DFT results

Compound; Symmetry; System; Theory; Result
Mn8La7CaO24; P4/mmm; -; r2SCAN+U; atomic volume 11.8 Å^3/atom
Si(111)/SrCaGe(100); -; -; r2SCAN+rVV10; "separation work 1.42 J m-2; potential step due to the interface dipole 2.54 eV"
Zr4PtSi; P4/mcc; -; r2SCAN; "plasma frequency 2.24 eV; RMS Fermi velocity 2.52 ×10⁵ m/s; product of electrical resistivity ρ and carrier mean free path λ 27.8 ×10⁻¹⁶ Ω m²; minimum plasma frequency 1.83 eV; highest plasma frequency ωp in any direction 2.90 eV; resistivity–mean free path product along the best axis 18.7 ×10⁻¹⁶ Ω m²"
SnGaBaH; P3m1; at a temperature of 600 K; r2SCAN; "phonon thermal conductivity 3.0 W/mK; lattice thermal conductivity at a crystallite size of 100 nm 2.5 W/mK; phononic thermal diffusivity 1.9 mm²/s; specific-heat-weighted anharmonic phonon linewidth in percent of frequency 4.1"
CuLaBaSe3; Cmcm; -; r2SCAN + spin-orbit coupling; "undoped electrical conductivity over relaxation time along the a axis at 600 K 1e-05 ×10¹⁸ per Ω m s; σb/τ (undoped, 600 K) 5.3e-06 ×10¹⁸ per Ω m s; intrinsic c-axis conductivity per unit relaxation time (σc/τ) at T = 600 K 4.4e-06 ×10¹⁸ per Ω m s"
lutetium pyrosilicate (Lu2Si2O7); P43212; -; r2SCAN; "max. EO coefficient rij 0.02 pm/V; max. electro-optic FOM (n³r) 0.13 pm/V"
CuPt2Y; P4/mmm; -; r2SCAN; "Vzz at the Pt nucleus 20.7 ×10²¹ V/m²; quadrupole asymmetry parameter for platinum 0.62"
SnCo2Y6; Immm; -; r2SCAN; paramagnetic Curie–Weiss temperature 316 K